Calculated properties

Formula	Space group	Case	Theory	Remark	Surface energy [J/m²]	experiment
Cs$_2$HgSiTe$_4$	C2, monoclinic	(1 0 0) slab	r²SCAN+rVV10	-	0.25	-
CaY3O2N2	C2/m	(31-1) surface	r²SCAN	-	1.08	-
Al$_3$SiP$_2$ON$_7$	Pm, monoclinic	(1 0 $\bar{2}$) slab	r²SCAN	may be polar	2.21	-
HfSnS$_3$	Cmc2$_1$, orthorhombic	(0 4 1) slab	r²SCAN+rVV10	-	0.42	-
Tl$_2$PdAs$_4$Se$_8$	P$\bar{1}$, triclinic	(1 0 0) slab	r²SCAN+rVV10	perhaps lowered by a distortion	0.17	-
RhB	P63/mmc	(10-12) surface	r²SCAN	-	1.97	-
SbAsSe3	C2	(100) surface	r²SCAN+rVV10	-	0.17	-
Na$_4$MgGa$_{10}$Ge(N$_3$)$_4$N$_{12}$	Cmc2$_1$, orthorhombic	(0 1 0) slab	r²SCAN	-	0.20	-
β-TaON	P21/c	(112) surface	r²SCAN	-	1.69	-
Co$_4$PtGa$_5$	R$\bar{3}$m, rhombohedral	(11$\bar{2}$3) slab	r²SCAN	-	1.55	-
Pb$_3$ZnO$_4$	I$\bar{4}$3m, cubic	(1 0 0) slab	r²SCAN	perhaps lowered by a distortion	0.36	-
Rb$_4$SnO$_4$	P2$_1$/c, monoclinic	(1 0 0) slab, another cut	r²SCAN	-	0.29	-
NaLiMgSiS4	Pc	(011) surface	r²SCAN+rVV10	-	0.56	-
(310) cubic antiperovskite Ti3TlN surface	-	-	LDA	-	2.26	-
LuCuO$_2$	P6$_3$/mmc, hexagonal	(21$\bar{3}$0) slab	r²SCAN	-	1.11	-
TlNdSe$_2$	R$\bar{3}$m, rhombohedral	(0001) slab	r²SCAN+rVV10	-	0.32	-
SrHgZn4	P-6m2	(10-10) surface	r²SCAN	-	0.79	-
Ta$_8$MoGa$_2$Sn	P$\bar{3}$m1, trigonal	(11$\bar{2}$0) slab	r²SCAN	-	1.88	-
KCdAs	Pbca, orthorhombic	(2 1 1) slab	r²SCAN	-	0.33	-
Sc$_2$InS$_4$	C2/m, monoclinic	(1 0 1) slab	r²SCAN	-	0.36	-
Li$_2$Ca$_3$O$_4$	R$\bar{3}$m, rhombohedral	(10$\bar{1}$7) slab	r²SCAN	-	0.74	-
ZnTe	F-43m	(100) surface	r²SCAN+rVV10	-	0.57	ZnTe (F-43m): surface energy = 0.56 J/m² ((110) face, fracture energy, fracture experiments)
hexagonal close-packed Zr	-	(20$\bar{2}$1) slab	r²SCAN+D4	-	1.86	Zr (α (hcp), P63/mmc): mean surface energy = 1.9 J/m²
AlSiCN	P3m1, trigonal	(01$\bar{1}$3) slab	r²SCAN	may be polar	3.05	-
Nd(OH)$_2$F	P2$_1$/m, monoclinic	(0 0 1) slab	r²SCAN+rVV10	-	0.62	-
Hf4InGaC2	P-6m2	(0001) surface	GGA-PBEsol	-	1.82	-
Ag$_2$ZnGeTe$_4$	I$\bar{4}$, tetragonal	(1 0 3) slab	r²SCAN+rVV10	-	0.47	-
Na$_8$CaPd	Cmcm, orthorhombic	(0 1 0) slab	r²SCAN	-	0.23	-
Hg$_3$V$_2$O$_6$	P$\bar{1}$, triclinic	(0 1 1) slab	r²SCAN	-	0.24	-
Ba$_4$LaO$_5$	I4, tetragonal	(1 0 0) slab	r²SCAN	-	0.52	-
Be$_7$SiN$_6$	Pmm2, orthorhombic	(0 1 0) slab	r²SCAN	-	1.39	-
Ta$_{10}$Co$_{10}$AlGe$_9$	P$\bar{4}$, tetragonal	(2 1 0) slab, no spin	r²SCAN	-	2.74	-